First-principles data

## KAgPtF6 [P312], -1% biaxial strain in the (0001) plane
DFT (PBEsol) results
computed minimum direct band gap: 2.040 eV

## Cd2Zn5S7 [R3m]
OFR2 results
computed minimum direct band gap: 1.569 eV

## Y3ScIn4O12 [Pm]
DFT (r2SCAN) results
computed minimum direct band gap: 3.444 eV

## C4H12Si [Pnma], at 8 GPa
DFT-LDA results
computed minimum direct band gap: 6.128 eV

## Cd8SeS3Te4 [Pm], at 2 GPa
HSE12s results
computed minimum direct band gap: 0.950 eV

## C8H7NO2 [P2_1], at 0.5 GPa
evGW0@r2SCAN results
computed minimum direct band gap: 4.920 eV

## Si2HCl5 [P21/c], +3.6% uniaxial strain along [001]
PBE0 results
computed minimum direct band gap: 6.930 eV

## CdInBr3 [Pnma]
HSE06@PBE results
computed minimum direct band gap: 2.990 eV

## ordered Na0.5Li0.5GeCl3 [R3]
hybrid DFT (HSE06) results
computed minimum direct band gap: 4.109 eV
directionally averaged hole effective mass (harmonic mean): 0.827 mₑ

## C7H16F3NO3S [P-1], at 2 GPa
HSE06+D3 results
computed minimum direct band gap: 8.340 eV

## SnSi5N8 [I-4]
GW (G0W0@r2SCAN) results
computed minimum direct band gap: 5.265 eV

## C7H8N4S [P2_1], at 1 GPa
DD-RSH-CAM results
computed minimum direct band gap: 5.320 eV

## C6FI2N3O6 [C2], at 0.5 GPa
HSE06+D3 results
computed minimum direct band gap: 3.084 eV

## C17H22B10 [P-1], at 4 GPa
HSE06+D3(BJ) results
computed minimum direct band gap: 2.568 eV

## HfPt2S2Se4 [P3m1], -2.4% biaxial strain in the (0001) plane
OFR2 results
computed minimum direct band gap: 1.182 eV

## C2H7N3O2 [P-1], +1.2% biaxial strain in the (010) plane
HSE06+D3 results
computed minimum direct band gap: 5.272 eV
directionally averaged hole effective mass (harmonic mean): 3.688 mₑ
strain energy E_s: -0.029 meV per atom
average in-plane stress (σ_xx + σ_yy)/2 (tensile > 0): 0.336 GPa

## CH3F2NOS [P-1]
HSE06+D3(BJ) results
computed minimum direct band gap: 6.801 eV

## RbCaSbI6 [P312]
PBEsol0 results
computed minimum direct band gap: 3.945 eV

## C7H10O5 [P2_1], at 1 GPa
HSE06+D3(BJ) results
computed minimum direct band gap: 6.332 eV

## K2PbZn2S4 [C2/m]
hybrid DFT (HSE06) results
computed minimum direct band gap: 2.561 eV

## Bi2Si3O9 [P6_3/m], -1.2% uniaxial strain along [1-100]
M11 results
computed minimum direct band gap: 10.58 eV

## C10H10Br6IN2P [C2/m]
HSE06+D3(BJ) results
computed minimum direct band gap: 1.745 eV

## CaZnSe2 [I-42d]
HSE06@PBE results
computed minimum direct band gap: 2.574 eV

## BaMgLaTaO6 [F-43m]
B1WC results
computed minimum direct band gap: 4.996 eV